| formula | case | method | remark | adsorption-induced change in cell dipole moment, positive with the positive end outward [e Å] | ΔE_ZPE of adsorption [eV] | harmonic ΔS of adsorption at 250 °C and 1 bar [J/(mol K)] |
|---|---|---|---|---|---|---|
| dried amorphous SiO2, with strained, exposed Si and 1.4 free OH per nm² | SiH4 adsorbed, 1.45 nm² cell | r2SCAN+rVV10 | one patch of a glass that a learned potential made; the slab has a lower form | 0.03 | 0.04 | -106 |